DFT results

Within ωB97X-D3(BJ), MoH2Cl3 + SiH4 → MoH3Cl2 + SiH3Cl (gas-phase ligand exchange) is found to have an interatomic distance R(Mo-H) of the newly created bond in the first product of 1.65 Å, a MBO(Mo–H) for the new bond in the first product of 0.95, a Hirshfeld charge of Mo in the first product of 0.53 e, a Si-Cl bond length in the second product (bond formed by the reaction) of 2.05 Å, a Mayer bond order (MBO) of the newly formed Si–Cl bond in the second product of 1.13 and a Si Hirshfeld charge (product 2) of 0.34 e.